DFT (PBE) gives Rb2NaMnO4 (P21/m) a formation enthalpy of -1.73 eV per atom.
r2SCAN+rVV10 gives monoclinic MoS$_{4}$Ta (Pm, monoclinic) a formation enthalpy of -1.09 eV per atom.
r2SCAN meta-GGA predicts that tetragonal AcO$_{6}$Ra$_{2}$Ta (I4/m, tetragonal) has a formation enthalpy of -3.27 eV per atom.
r2SCAN meta-GGA gives tetragonal Be$_{2}$CoGeTi (I4/mmm, tetragonal) a formation enthalpy of -0.34 eV per atom.
rev-vdW-DF2 predicts that tetragonal H$_{2}$Na$_{2}$Rh (I4/mmm, tetragonal) has a formation enthalpy of -0.07 eV per atom.
DFT (PBE) predicts that chalcopyrite GeMnP$_{2}$ has a formation enthalpy of -0.09 eV per atom.
r2SCAN meta-GGA gives LaCd3Bi3 (R3m) a formation enthalpy of -0.34 eV per atom.
r2SCAN meta-GGA gives hexagonal B$_{6}$LiV$_{2}$ (P6/mmm, hexagonal) a formation enthalpy of -0.59 eV per atom.
r2SCAN meta-GGA predicts that rhombohedral Ir$_{2}$Mg$_{5}$Pt (R$\bar{3}$m, rhombohedral) has a formation enthalpy of -0.46 eV per atom.
r2SCAN+D4 gives orthorhombic (C$_{8}$H$_{12}$N$_{2}$)(Br$_{2}$) (Immm, orthorhombic) a formation enthalpy of -0.09 eV per atom.
r2SCAN+U+rVV10 gives Cs2AgMnCl6 (Fm-3m) a formation enthalpy of -1.67 eV per atom.
r2SCAN+U gives monoclinic Cs$_{4}$NiO$_{5}$ (C2/m, monoclinic) a formation enthalpy of -1.17 eV per atom.
r2SCAN meta-GGA predicts that tetragonal LiNiSb$_{2}$Tb (P4/nmm, tetragonal) has a formation enthalpy of -0.73 eV per atom.
rev-vdW-DF2 gives monoclinic Cl$_{6}$TaTl (C2/c, monoclinic) a formation enthalpy of -1.47 eV per atom.
r2SCAN+rVV10 predicts that trigonal C$_{2}$Na$_{2}$Pt (P$\bar{3}$m1, trigonal) has a formation enthalpy of -0.09 eV per atom.
r2SCAN+rVV10 gives cubic Br$_{6}$Rb$_{2}$Te a formation enthalpy of -1.19 eV per atom.